Computed values

Crystal; Symmetry; System; Theory; Remark; Result
amorphous InGaZnO_x (In/Ga/Zn molar ratio 3/1/1); -; "O atom (of a hydroxyl; neighbours In at 2.18 Å (which has 6 O), In at 2.21 Å (6 O), In at 2.44 Å (6 O); H at 0.994 Å; 0.99 Å from the defect) at interstitial H (charge +1; as a hydroxyl; nearest metals Zn at 2.2 Å, In at 2.4 Å, In at 2.6 Å, Ga at 2.6 Å and In at 2.9 Å)"; HSE06 on r2SCAN geometries; "such values missed their lab check; a learned potential made the glass"; "¹⁷O C_Q 5.46 MHz; quadrupolar asymmetry parameter η_Q 0.65"
oxidation of the In–Sb bond in the InSb cluster model InCl2(H2O)-SbH2 by H2O2 in aqueous solution; -; with 3 extra water molecules treated explicitly, 1 mol L⁻¹ etchant, oxidation via a multistep mechanism; r2SCAN-D4/SMD//B3LYP-D4; "this method missed its lab check; the metal has fewer neighbors than in many solids, so may react far more easily than its film; the metal may hold too few waters; ωB97M-V's barriers on metals are below measured ones"; "Gibbs energy of activation at 25 °C taken as the largest increase from the reactants or any preceding minimum 71.9 kJ mol⁻¹; log10 of the reaction rate per bond in 1/s from the Eyring equation at 25 °C with 1 M etchant 0.2"
ordered Ga0.125Al0.875N; No. 8; gold substituting for gallium (AuGa), alloy with an ordered atomic arrangement; DD-RSH-CAM; -; "minimum Au–N interatomic distance in charge state -1 2.16 angstrom; off-centre displacement of the Au atom at charge -1 0.12 angstrom; minimum Au–N interatomic distance in charge state -2 2.21 angstrom; off-centre displacement of the Au atom at charge -2 0.19 angstrom"
a-Ga-Zn-O (cation ratio Ga:Zn = 2:1); -; "Ga atom (bonded to 4 O; 3.57 Å from the defect) at an O vacancy (charge +2; the missing O was bonded to 2 Ga and 1 Zn; nearest metals Zn at 2.6 Å, Zn at 3.0 Å, Ga at 3.1 Å, Ga at 3.2 Å and Ga at 3.6 Å)"; HSE06 on r2SCAN geometries; "such values missed their lab check; a learned potential made the glass"; ⁷¹Ga QCC (C_Q) -7.9 MHz
wurtzite AlN; P63mc; Li on Al's site next to interstitial H, charge -1, C3v symmetry, atom: the defect's H, with 1 N and 1 Li as neighbours; DFT-r2SCAN; -; "N–H–Li bond angle 179 degrees; H···N distance to the nearest acceptor that the N–H bond points toward 2.57 angstrom; N···N distance to the nearest acceptor that the N–H bond points toward 3.33 angstrom; ∠N–H···N (nearest acceptor faced by N–H) 132 degrees"
reaction Ir(EtCp)(CO)2* → Ir(CO)2* + (EtCp)* on Ir(111) precovered with 5.6 CO per nm²; -; supercell area of 1.61 nm²; harmonic transition-state theory on r2SCAN+rVV10//rev-vdW-DF2; "the same calculation in rev-vdW-DF2 missed its lab check on clean surfaces' barriers; may be too fast, as any rise to the separated fragments isn't counted"; "base-10 logarithm of the forward reaction rate constant in s⁻¹ at 200 °C 11.7; base-10 logarithm of the forward reaction rate constant in s⁻¹ at 300 °C 12.0; base-10 logarithm of the forward reaction rate constant in s⁻¹ at 400 °C 12.2"
the reaction RhCl3* → RhCl2* + Cl* on Si-terminated MnP-type RhSi(011) (axes b < a < c) precovered with 15.2 H per nm²; -; 1.58 nm² cell; rev-vdW-DF2; the saddle has no imaginary mode on a rigid slab; "d(Rh–Cl) at the transition state for the bond being cleaved 3.26 angstrom; net Bader charge of the adsorbate at the transition state -1.28 e; change in forward activation energy on including zero-point energy -0.01 eV"
fluorinated m-HfO2(-111) at a coverage of 18.3 F atoms nm⁻²; -; "N atom (bonded to 2 C and Sn; one of 2 alike) of intact adsorbed Sn(NMe2)4, at a coverage of 0.76/nm²"; r2SCAN ΔSCF on r2SCAN+rVV10 geometries; "not checked against measurements; the surface is metastable, as it has a lower form; a bond of the surface opens"; "ΔBE(N 1s) relative to N bound to 2 C and Sn in TDMASn vapor 2.25 eV; N 1s BE shift (initial-state only, vs. N bound to 2 C and Sn in TDMASn gas) 3.05 eV; ΔE_FS(N 1s) relative to N bonded to 2 C and Sn in gaseous Sn(NMe2)4 -0.80 eV"
gaseous HfH4; -; name: hafnium tetrahydride; PBE0-D3(BJ)//ωB97X-D3(BJ); -; AEA 0.51 eV
the reaction Ti(C6H6)2* → Ti(C6H6)* + C6H6* on Si-terminated C54-TiSi2(111) precovered with 13.2 H per nm²; -; 1.82 nm² cell; RPBE//rev-vdW-DF2; "the layer has a lower arrangement that the search missed; the surface itself rearranges; counts from the reactant's rearranged layer; the search may have missed a lower arrangement of the layer; may include a further rebuilding of the surface; DFT didn't follow the whole path; the saddle is mainly another motion than the bond's breaking; it binds differently on the clean surface; the clean surface's value is doubtful"; transition-state destabilisation relative to the clean surface, both energies referenced to the gas (positive = less stable) 0.64 eV
(0001)-oriented wurtzite Zn0.67Mg0.33O between short-circuited rhodium-terminated RhAl(001) electrodes; -; 8 cation layers, ordered alloy with the minority cation in zigzag chains, CsCl-structure RhAl electrodes strained to the film's in-plane lattice, abrupt interfaces, single domain, layer 1 at the interface the polarization points away from; r2SCAN+rVV10; "not checked against measurements; the electrode is strained by up to 5.8%"; "avg. cation Bader charge, cation plane no. 7 1.40 e; avg. cation Bader charge, cation plane no. 8 1.24 e"
Si–O bond-breaking reaction between H2O and the organosilicate low-k model compound Si(CH3)(OH)2-OSiH3 in the aqueous phase; -; no further explicit waters, etchant at 1 mol/L, an alternative to the lowest path found, direct path with no adduct; r2SCAN-D4/SMD//B3LYP-D4; this method missed its lab check; Gibbs energy of activation at 25 °C taken as the largest increase from the reactants or any preceding minimum 143.9 kJ mol⁻¹
α-cristobalite SiO2(101) surface with 4.9 NH2/nm²; -; "band of the Si-N stretch of NH2 bonded to Si (mixed with the motion of the slab's own bonds; 4 modes per cell) at the reacting site after the step N-H* + HfCl4 → N-HfCl3* + HCl, 1.6 nm² surface cell"; rev-vdW-DF2; "one of several forms of this termination; the product may have lower forms"; average bond length for the stretching mode 1.719 angstrom
a Si dangling bond (backed by two C and one O) near the interface of SiO2 on 3C-SiC(001); -; 0.8 Å into the 3C-SiC from interface 1, total charge 0, reaction: Si• + HF → Si-F + H; DFT-HSE06; "one path at one site in one model; the released atom ends up bonded, not free; not checked against measurements"; E_a,fwd 1.57 eV
the aqueous cleavage of the Si-O bond of Si(OH)2-O in the ring Si(OH)2O(SiH2O)4 (a cluster model of SiO2) by H3PO4 with H3O⁺; -; 3 further explicit waters, etchant at 1 mol/L, its parts already together, associative path; r2SCAN-D4/SMD//B3LYP-D4; "this method missed its lab check; in ωB97M-V/SMD it lies below a neighboring minimum, so is no barrier from that side; the vibrations don't confirm a saddle"; ΔG‡ for Si-O bond cleavage via TS3 measured from the separated reactants at 25 °C 62.9 kJ mol⁻¹
AlN:Mg,Zr (8.33 and 8.33 cat%, respectively), layered hexagonal structure with the layers fixed flat; -; epitaxially strained to the (0001) plane of the wurtzite phase at -1% biaxial strain, single Al40Mg4Zr4N48 SQS; DFT-r2SCAN; not checked against measurements; "a-axis length 3.146 angstrom; unit-cell parameter c 4.573 angstrom"
ordered Mg0.5Zn0.5O; No. 26; silver substituting for zinc (AgZn), alloy with an ordered atomic arrangement; DD-RSH-CAM; this method missed its lab check on levels; free-to-bound emission linewidth at 300 K (hole capture in charge state -1) 0.60 eV
rutile SnO2; P42/mnm; F on O's site next to Zn on Sn's site, charge 0, spin 1/2, about Cs symmetry, nucleus: Zn with 4 O at 1.97 to 2.08 Å, part of the defect, 2.3 Å from the atom with the most spin; DFT-HSE06; -; "eQV_zz/h (⁶⁷Zn) 22.6 MHz; electric field gradient asymmetry parameter 0.26; net spin within the atom's Voronoi cell -0.004 electrons; s-orbital spin population in the atom's PAW sphere -0.001 electrons; p contribution to the site's PAW-sphere spin magnetisation -0.002 electrons"
reaction AlH3(N(CH3)3)* → AlH3* + N(CH3)3* on Al-terminated θ-CuAl2(001) precovered with 2.2 hfac per nm²; -; 1.83 nm² cell, hfac: hexafluoroacetylacetonate; harmonic transition-state theory on RPBE//rev-vdW-DF2; "the layer has a lower arrangement that the search missed; the surface itself rearranges; counts from the reactant's rearranged layer; the search may have missed a lower arrangement of the layer; no saddle, and the path may rise further; may be too fast, as any rise to the separated fragments isn't counted"; log10 of the reactive sticking probability at 300 °C, assuming no blocking by the layer -3.9
Cu (copper); No. 225; monovacancy complexed with interstitial hydrogen (V_Cu–H_i); PBEsol + defect scattering theory; -; Δρ_0/c in the dilute limit 2.74 μΩ cm per at.%
a-In-Ga-O (cation ratio In:Ga = 1:2); -; "In atom (bonded to 5 O; to 6 O without the defect; 3.05 Å from the defect) at interstitial H (charge +1; as a hydroxyl; nearest metals Ga at 2.4 Å, Ga at 2.5 Å, In at 3.0 Å, Ga at 3.2 Å and Ga at 3.3 Å)"; LAK on r2SCAN geometries; "such values missed their lab check, which had only other elements; a learned potential made the glass; includes a lasting rearrangement of the glass"; C_Q (e²qQ/h) of ¹¹⁵In 247 MHz
HfN (hafnium(III) nitride); No. 225; self-supporting film (orientation (100), thickness 0.9 nm), at 300 K, for charge transport in the [011] direction in a slab of 4 atomic planes; RPBE on rescaled r2SCAN geometries; not checked against measurements; "width-normalised Sharvin conductance G_Sh/W 12.9 G₀/nm; area-specific ballistic conductance G_bal/A 1.10 ×10¹⁵ S/m²; (G_bal/A)/(G_bal/A)_bulk 0.973; relative conductivity σ/σ_bulk (constant-τ approximation, same τ for both) 0.740"
Br-doped 2H-MoSe2 (P63/mmc) with 2.08% of Se sites substituted (6.7×10²⁰ cm⁻³); -; bulk layered structure, periodically repeated neutral impurities, r2SCAN+rVV10 lattice of the pure host, spin-orbit coupling not included; LAK on r2SCAN+rVV10 geometries; the same calculation in HSE06 missed its lab check; calculated doping-induced band gap change between the host-like band edges -0.040 eV
vapor-phase conversion of SiH(CH2CH3)(CH3)2 and Zn(C2H5)2 into SiH(CH2CH3)2(CH3) and Zn(C2H5)(CH3) by exchange of ligands; -; -; PW6B95-D3(BJ)//ωB97X-D3(BJ); not checked against measurements; enthalpy barrier at 298 K with respect to the free reactants on the singlet potential energy surface 174.4 kJ mol⁻¹